Simulation summary

Compound & System & Functional & Remark & Result \\
\hline
aqueous cleavage of the Si-N bond of Si(NH2)3-N(SiH3)2 (a cluster model of silicon nitride) by HO2⁻ (keeping its O-O bond) & 3 added explicit waters, c(etchant) = 1 mol/L, along the associative path & ωB97M-V/SMD//B3LYP-D4 & this method missed its lab check & relative Gibbs energy of the pre-reactive complex (25 °C, separated reactants as zero) 20.1 kJ mol⁻¹; ΔG‡(TS1) vs. separated reactants (Si–O formation, 25 °C) 41.1 kJ mol⁻¹; ΔGIM relative to the sum of the isolated reactants (adduct intermediate, T = 25 °C) 34.3 kJ mol⁻¹; G_rel of transition state 2 (H transfer and Si–N bond rupture, 25 °C, zero at the isolated reactants) 72.8 kJ mol⁻¹; relative free energy of the product complex (PC) at 25 °C, with the sum of the isolated reactants set to zero -21.4 kJ mol⁻¹ \\
gaseous NbF2Cl3 & name: trichlorodifluoroniobium & ωB97X-D3(BJ) & - & Nb–F distance (center to ligand) 1.864 angstrom; Nb–Cl distance (center to ligand) 2.256 angstrom; Cl-Nb-Cl bond angle 120 degrees; Cl–Nb–F angle 90 degrees; F-Nb-F bond angle 180 degrees \\
β-Si₃N₄ & complex of hydrogen at an interstitial site and a carbon-on-silicon substitution (Hᵢ–C(Si)), q = -3 & r²SCAN & such values missed their lab check; the frozen core may make Si's shifts 10 to 20% too large & Si 2p XPS binding energy shift from the pristine host (initial-state approximation, one atom 2.2 Å away from the defect center) -2.05 eV; initial-state Si 2p core-level binding-energy shift relative to the perfect crystal (single atom 2.9 Å from the defect center, lower value of the 2 inequivalent sites at that distance) -1.54 eV; initial-state ΔEB(Si 2p) w.r.t. perfect crystal (one atom at r = 2.9 Å from defect center, higher-valued of 2 site types at this r) -1.21 eV; Si 2p XPS binding energy shift from the pristine host (initial-state approximation, one atom 3.0 Å away from the defect center) -1.35 eV; Si 2p XPS binding energy shift from the pristine host (initial-state approximation, one atom 3.1 Å away from the defect center) -2.12 eV; Si 2p XPS binding energy shift from the pristine host (initial-state approximation, one atom 3.2 Å away from the defect center) -2.20 eV \\
gas-phase dissociative electron attachment e⁻ + ZnCl(NMe2) → Zn(NMe2)⁻ + Cl & - & CCSD(T)//ωB97X-D3(BJ) & not checked against measurements & thermochemical reaction threshold ΔE(0 K) 3.25 eV \\
a free-standing (100) film of 8 cation layers cut from rutile (P42/mnm) TiO2 & bare & HSE06 on r2SCAN+rVV10 geometries & not checked against measurements; these methods wrongly put other TiO2 phases below rutile & energy relative to bulk rutile (P42/mnm) 162.0 meV per cation \\
amorphous InGaZnO₄ with 6.9 OH groups/nm² & Cl atom (in Cl3Hf; bonded to Hf, and to Ga of the surface) of the adsorbed product of the step O-H* + HfCl4 → O-HfCl3* + HCl, adsorbed at an areal density of 0.86/nm² & r2SCAN ΔSCF on r2SCAN+rVV10 geometries & its lab check passed, but had no case like this; one small patch, and a learned potential made the glass; the surface is metastable, as it has a lower form; the product may have lower forms & chlorine 2p3/2 ionisation energy referred to the adsorbate-free surface's vacuum level after calibration against a single measured line 203.99 eV \\
elementary step Si(CH₃)₂(OC(CH₃)(CHC(CH₃)(O)))* → Si(CH₃)₂* + acac* over Ir(111) & acac: acetylacetonate & rev-vdW-DF2 & - & O-Si bond length in the transition state (breaking bond) 2.49 angstrom; magnitude of the imaginary frequency at the transition state in the rigid-slab approximation 140 cm-1; net Bader charge on the adsorbate in the activated complex 0.14 e; zero-point vibrational energy correction to the forward reaction barrier -0.05 eV \\
CF₃CH=CHF(g) dissociating to CHFCHCF₂(g) and F(g) & parent molecule: (E)-1,3,3,3-tetrafluoropropene & B2GP-PLYP-D3(BJ)//ωB97X-D3(BJ) & not checked against measurements & bond dissociation energy at 0 K 4.92 eV \\
c-BN & arsenic at an interstitial site (Asᵢ), dopant-favourable growth limit, μ_As − μ_As(elemental) = 0 eV & r2SCAN with HSE06 band edges & a lower state may be missing; an unsure finite-size correction; not checked against measurements & E_form at the VBM (q = +5) 12.53 eV; E_form at the VBM (q = +4) 11.69 eV; E_form at the VBM (q = +2) 13.41 eV \\
tetragonal (P42/nmc) phase of HfO₂ doped with Nd on 6.25% of cation sites, with 1.56% of the O sites vacant for charge compensation & Hf₃₀Nd₂O₆₃ SQS supercell, one configuration, matched to the polar phase's (001) plane at -2% biaxial strain, own lowest-energy orientation & GGA-PBEsol & not checked against measurements; the tetragonal cell is distorted, and is tetragonal only on average & short lattice constant of the pseudocubic cell 4.940 angstrom; middle pseudocubic lattice parameter 5.149 angstrom; largest of the three pseudocubic cell lengths 5.153 angstrom \\
Σ43 (335)[1-10] symmetric tilt grain boundary in CsCl-type IrAl & - & r²SCAN & - & distance from the center of the largest interstitial hole to the nearest nucleus 2.19 angstrom \\
isolated neutral Ge–Rb atom pair & ΔE = E_pair − ΣE_atom, lowest electronic state identified & scalar-relativistic CCSD(T) & not checked against measurements & interaction energy ΔE_int at 2.6 Å -0.668 eV \\